Computed values

* ordered SrTe₁.₅Se₁.₅ [Cm]: AM05 atomic volume 28 Å³ per atom
* Pb₂BaS₃ [P3̄m1], phosphorus-on-sulfur substitution (next to 3 Ba and 3 Pb), 8.33% P doping: HSE06 calculated widest gap in the density of states around EF 1.566 eV, calculated energy gap between occupied and unoccupied states 0.000 eV